Calculated properties

Calculations on LiPZn (F-43m) (at 12 GPa) with PBEsol+D3(BJ) yield a hole mass (harmonic mean over directions) of 0.223 m_e.

With PBE, we obtain for C (Fd-3m) (+1% biaxial strain in the (001) plane) a hole mass (harmonic mean over directions) of 0.339 m_e, an energy relative to the unstrained cell of 4.006 meV/atom and a mean in-plane stress, positive in tension of 11.02 GPa. In experiments on unstrained C (diamond, Fd-3m), the hole mass is 0.75 m_e (300 K, density-of-states).

With mBJ, we obtain for antifluorite Li2Te (Fm-3m) (+2.4% uniaxial strain along [111]) a hole mass (harmonic mean over directions) of 0.594 m_e.

Calculations on AlAsInP (Pmm2) (-0.5% biaxial strain in the (001) plane) with RPBE yield a hole mass (harmonic mean over directions) of 0.168 m_e, an energy relative to the unstrained cell of 0.382 meV/atom and a mean in-plane stress, positive in tension of -0.477 GPa.

Calculations on ordered Mg0.5Hg0.5S (P-4m2) (+2% biaxial strain in the (001) plane) with PBEsol yield a hole mass (harmonic mean over directions) of 0.335 m_e, a shear modulus (Hill average) of 16.74 GPa, a Young's modulus (Hill average) of 45.57 GPa, an elastic constant C11 of 89.68 GPa and an elastic constant C12 of 37.68 GPa.

With MS2, we obtain for GaB2P3 (I-4m2) a hole mass (harmonic mean over directions) of 0.289 m_e.

With PBEsol+U, we obtain for ZnSiN2 (P3m1) (+2% biaxial strain in the (0001) plane, other dimensions held) a hole mass (harmonic mean over directions) of 0.676 m_e, an energy relative to the unstrained cell of 10.71 meV/atom and a mean in-plane stress, positive in tension of 8.629 GPa.

With rev-vdW-DF2, we obtain for N2NaTa (R-3m) (-2.4% biaxial strain in the (11-20) plane) a hole mass (harmonic mean over directions) of 0.374 m_e.